Computed values

| crystal | symmetry | functional | N(E<sub>F</sub>) [per eV per atom] |
|---|---|---|---|
| UEu<sub>2</sub>SrO<sub>6</sub> | P2<sub>1</sub>/c, no. 14 | DFT-r2SCAN | 1.15 |